Calculated properties

formula	system	theory	remark	result
unsupported (101) nanosheet comprising 8 cationic layers of orthorhombic Pbcn-Hf$_{0.5}$Zr$_{0.5}$O$_{2}$	hkl relative to a 4.9 Å × 5.7 Å × 5.2 Å cell, alternating Hf and Zr cation planes, unpassivated	HSE06 on r²SCAN+rVV10 geometries	this method missed its lab check; it may have no barrier to the lower form; only metastable; the k-mesh can miss a band edge	ionisation energy (from the bulk band edge, face with the lower vacuum level) 7.95 eV
a free-standing (110) film of 8 cation layers cut from monoclinic (P21/c) HfO2	with 3 HCl taken up on each face per 38 Å² cell	r²SCAN+rVV10	not checked against measurements; sensitive to the arrangement of H; the k-mesh can miss a band edge	ionisation energy (mean of both faces) 8.14 eV; electron affinity (mean of both faces) 4.05 eV